DFT results

According to transition-state theory on r2SCAN+rVV10, the reaction Mg-O + NH3 → Mg-NH2 + H-O of one molecule with one Mg-O bond in CaMgSi2O6 with an amorphous structure (at one 2.1 Å bond picked for a low transition state, with the attacked Mg bonded to 5 O, and the leaving O to 1 Si, 2 Mg and 1 Ca at angles of 94°, 96° and 163° to the bond) (remark: not checked against measurements; a learned potential made the glass; other bonds change too; no tunnelling or back reaction) has a lg A at 25 °C (prefactor A in s⁻¹, incl. ZPVE contribution) of 14.8, a lg A at 400 °C (prefactor A in s⁻¹, incl. ZPVE contribution) of 13.7 and a lg A at 900 °C (prefactor A in s⁻¹, incl. ZPVE contribution) of 13.3.

At the r2SCAN+rVV10 level, the reaction InCl(g) → InCl* (adsorption of a growth species) on bare GaAs(001)-β2(2×4) (in-plane supercell area 2.55 nm²) (remark: not checked against measurements) shows an adsorption energy E(surface + adsorbate) − E(surface) − E(free adsorbate) of -1.68 eV.